Computed values

According to r²SCAN+rVV10, a top Ga atom (originally bonded to 3 N and 2 Cl) carrying 1 OiPr (the surface has 1 Cl fewer) on GaN(0001) with 0.75 ML Cl (relative to top-layer Ga) (cell area 1.05 nm²) (remark: the polar slab has an unscreened field) has a Bader charge of the Ga atom of 1.73 e, a total Bader charge of the ligands of -0.62 e, an outward displacement of the Ga atom of 0.03 Å, a length of the Ga atom's shortest bond to the surface of 1.94 Å and a number of the Ga atom's remaining bonds to the surface of 4.